* gas-phase dissociative electron attachment e⁻ + Sb(NMe2) → Sb + NMe2⁻: r²SCAN-D4//ωB97X-D3(BJ) (remark: not checked against measurements; a ground state's spin is unsure) thermochemical threshold energy at 0 K 1.38 eV
* gas-phase dissociative ionization e⁻ + FeCp(OH) → FeCp⁺ + OH + 2 e⁻: PBE0-D3(BJ)//ωB97X-D3(BJ) (remark: not checked against measurements) thermochemical threshold energy at 0 K 10.99 eV
* electron-induced dipolar dissociation of gaseous CHFI into H⁻ and CFI⁺: B2GP-PLYP-D3(BJ)//ωB97X-D3(BJ) (remark: not checked against measurements) thermochemical threshold energy at 0 K 12.06 eV
* the gas-phase dissociative electron attachment e⁻ + ZrF2Cl2 → ZrFCl2⁻ + F: CCSD(T)//ωB97X-D3(BJ) (remark: not checked against measurements; a ground state's spin is unsure) thermochemical threshold energy at 0 K 5.23 eV
* dissociative electron capture by gaseous Rh(PF3)4 to form the Rh(PF3)3⁻ anion and neutral PF3: PBE0-D3(BJ)//ωB97X-D3(BJ) (remark: not checked against measurements) thermochemical threshold energy at 0 K -1.75 eV
* the gas-phase dissociative ionization e⁻ + LaCl3(NH3) → LaCl2(NH3)⁺ + Cl + 2 e⁻: B2GP-PLYP-D3(BJ)//ωB97X-D3(BJ) (remark: not checked against measurements) thermochemical threshold energy at 0 K 10.78 eV
* gas-phase dissociative electron attachment e⁻ + SiMeF → SiF + CH3⁻: CCSD(T)//ωB97X-D3(BJ) (remark: not checked against measurements) thermochemical threshold energy at 0 K 3.15 eV
* gas-phase dissociative electron attachment e⁻ + Rh(PMe3) → Rh⁻ + PMe3: PBE0-D3(BJ)//ωB97X-D3(BJ) (remark: not checked against measurements; an atom's spin-orbit lowering may be too small) thermochemical threshold energy at 0 K 1.24 eV
* gas-phase dissociative ionization e⁻ + GeH2Et → GeHEt + H⁺ + 2 e⁻: PBE0-D3(BJ)//ωB97X-D3(BJ) (remark: not checked against measurements) thermochemical threshold energy at 0 K 16.03 eV
* gas-phase ion-pair formation e⁻ + AlH3(NMe3) → AlH2(NMe3)⁺ + H⁻ + e⁻: B2GP-PLYP-D3(BJ)//ωB97X-D3(BJ) (remark: not checked against measurements) thermochemical threshold energy at 0 K 8.33 eV
* gas-phase ion-pair formation e⁻ + PMe2(OSiMe3) → PMe2⁺ + OSiMe3⁻ + e⁻: B2GP-PLYP-D3(BJ)//ωB97X-D3(BJ) (remark: not checked against measurements) thermochemical threshold energy at 0 K 9.27 eV
* gas-phase dissociative ionization e⁻ + PCl2(OiPr) → PCl2 + OiPr⁺ (rearranged) + 2 e⁻: PBE0-D3(BJ)//ωB97X-D3(BJ) (remark: not checked against measurements) thermochemical threshold energy at 0 K 9.27 eV
* gas-phase dissociative electron attachment e⁻ + ZnH(NEtMe) → ZnH + NEtMe⁻: ωB97M-V//ωB97X-D3(BJ) (remark: not checked against measurements) thermochemical threshold energy at 0 K 2.41 eV
* electron-induced dipolar dissociation of gaseous Si2H6 into H⁻ and Si2H5⁺: CCSD(T)//ωB97X-D3(BJ) (remark: not checked against measurements) thermochemical threshold energy at 0 K 10.68 eV
* gas-phase negative ion formation via e⁻ + MoCl2Br3 → MoCl2Br2 + Br⁻: r²SCAN-D4//ωB97X-D3(BJ) (remark: not checked against measurements) thermochemical threshold energy at 0 K -1.89 eV
* gas-phase ion-pair formation e⁻ + SiH(NHtBu)2 → SiH(NHtBu)⁻ + NHtBu⁺ (rearranged) + e⁻: B2GP-PLYP-D3(BJ)//ωB97X-D3(BJ) (remark: not checked against measurements) thermochemical threshold energy at 0 K 7.49 eV
* the gas-phase dissociative ionization e⁻ + SiCpCl2 → SiCpCl + Cl⁺ + 2 e⁻: PBE0-D3(BJ)//ωB97X-D3(BJ) (remark: not checked against measurements) thermochemical threshold energy at 0 K 15.59 eV
* gas-phase dissociative ionization e⁻ + Mo(allyl)2 → Mo(allyl) + allyl⁺ + 2 e⁻: r²SCAN-D4//ωB97X-D3(BJ) (remark: not checked against measurements; a ground state's spin is unsure) thermochemical threshold energy at 0 K 11.34 eV
* gas-phase dissociative ionization e⁻ + ScCp3 → ScCp2⁺ + Cp + 2 e⁻: r²SCAN-D4//ωB97X-D3(BJ) (remark: not checked against measurements) thermochemical threshold energy at 0 K 8.11 eV
* electron-induced dipolar dissociation of gaseous SbO2Cl into Cl⁻ and SbO2⁺: B2GP-PLYP-D3(BJ)//ωB97X-D3(BJ) (remark: not checked against measurements; a ground state's spin is unsure) thermochemical threshold energy at 0 K 9.34 eV
* the gas-phase dissociative ionization e⁻ + Mo(NH2) → Mo + NH2⁺ + 2 e⁻: CCSD(T)//ωB97X-D3(BJ) (remark: not checked against measurements; a structure keeps a stray imaginary mode) thermochemical threshold energy at 0 K 13.82 eV
* gas-phase ion-pair formation e⁻ + BCl(OMe) → B(OMe)⁺ + Cl⁻ + e⁻: B2GP-PLYP-D3(BJ)//ωB97X-D3(BJ) (remark: not checked against measurements) thermochemical threshold energy at 0 K 8.48 eV
* reaction RuHF(g) + e⁻ → RuF⁺(g) + H(g) + 2e⁻: B2GP-PLYP-D3(BJ)//ωB97X-D3(BJ) (remark: not checked against measurements; a ground state's spin is unsure) thermochemical threshold energy at 0 K 10.84 eV
* reaction HfOI2(g) + e⁻ → HfI2⁺(g) + O(g) + 2e⁻: r²SCAN-D4//ωB97X-D3(BJ) (remark: not checked against measurements) thermochemical threshold energy at 0 K 14.73 eV
* dissociative attachment process e + SnH2I2 → H + SnHI2⁻ in the gas phase: CCSD(T)//ωB97X-D3(BJ) (remark: not checked against measurements) thermochemical threshold energy at 0 K -0.44 eV
* the gas-phase dissociative electron attachment e⁻ + Si(iPr)Cl2 → SiCl2 + iPr⁻: PBE0-D3(BJ)//ωB97X-D3(BJ) (remark: not checked against measurements) thermochemical threshold energy at 0 K 2.25 eV
* reaction CoOF2(g) + e⁻ → CoF2⁺(g) + O(g) + 2e⁻: r²SCAN-D4//ωB97X-D3(BJ) (remark: not checked against measurements) thermochemical threshold energy at 0 K 13.55 eV
* gas-phase dissociative ionization e⁻ + SiH(NHtBu) → SiH + NHtBu⁺ (rearranged) + 2 e⁻: B2GP-PLYP-D3(BJ)//ωB97X-D3(BJ) (remark: not checked against measurements) thermochemical threshold energy at 0 K 9.24 eV
* gas-phase dissociative ionization e⁻ + SiCpCl2 → SiCl2 + Cp⁺ + 2 e⁻: CCSD(T)//ωB97X-D3(BJ) (remark: not checked against measurements) thermochemical threshold energy at 0 K 9.69 eV
* gas-phase dissociative electron attachment e⁻ + Ru(C6H6)(cod) → Ru(cod)⁻ + C6H6, cod: 1,5-cyclooctadiene: B2GP-PLYP-D3(BJ)//ωB97X-D3(BJ) (remark: not checked against measurements) thermochemical threshold energy at 0 K 2.73 eV
* the gas-phase dissociative ionization e⁻ + PH2(SMe) → PH2 + SMe⁺ + 2 e⁻: ωB97M-V//ωB97X-D3(BJ) (remark: not checked against measurements) thermochemical threshold energy at 0 K 11.94 eV
* gas-phase dissociative electron attachment e⁻ + Ti(OMe) → Ti⁻ + OCH3: PBE0-D3(BJ)//ωB97X-D3(BJ) (remark: not checked against measurements; a ground state's spin is unsure) thermochemical threshold energy at 0 K 3.74 eV